PBEsol on r2SCAN+rVV10 geometries predicts that a free-standing (110) slab of polar orthorhombic (Pca21) HfO2 with 8 cation layers (polar axis along c, 2 O per surface replaced by 2 F each, per 36 Å² cell) (remark: not checked against measurements) has a surface energy (mean of both faces, relative to the crystal and free HF and H2O at 0 K) of -0.41 J/m², an energy relative to the bulk monoclinic (P21/c) phase and free HF and H2O at 0 K of -55.2 meV per cation, an energy of the crystal that it was cut from relative to the bulk monoclinic (P21/c) phase of 60.0 meV per cation, an energy change from the bare film (per O replaced by 2 F, taking up HF and giving off H2O, negative if favorable) of -2.376 eV and a magnitude of the difference between its faces' vacuum levels of 0.01 eV.
one-shot HSE06 on r2SCAN+rVV10 orbitals and geometries predicts that a free-standing (011) slab of polar orthorhombic (Pca21) Hf0.5Zr0.5O2 with 8 cation layers (polar axis c, Hf and Zr in alternate planes, at -3% biaxial strain, with 1 × (OH⁻ added on the positive face and H⁺ added on the negative face) per 35 Å² cell) (remark: not checked against measurements) has a surface energy (mean of both faces, relative to the equally strained crystal and free H2O at 0 K) of 1.05 J/m², an energy relative to the bulk monoclinic (P21/c) phase without strain and free H2O at 0 K of 428.8 meV per cation and an energy of the equally strained crystal that it was cut from relative to the bulk monoclinic (P21/c) phase without strain of 141.1 meV per cation.
r2SCAN+rVV10 gives a free-standing (101) slab of polar orthorhombic (Pca21) ZrO2 with 8 cation layers (polar axis [001], adsorbates: Cl⁻ (positive face) and H⁺ (negative face), 1 each per 37 Å²) (remark: not checked against measurements) a surface energy (mean of both faces, relative to the crystal and free HCl at 0 K) of 1.31 J/m², an energy relative to the bulk monoclinic (P21/c) phase and free HCl at 0 K of 412.7 meV per cation, an energy of the crystal that it was cut from relative to the bulk monoclinic (P21/c) phase of 34.8 meV per cation and an energy change from the bare film (per pair of charges put on the faces, taking up HCl, negative if favorable) of -3.874 eV.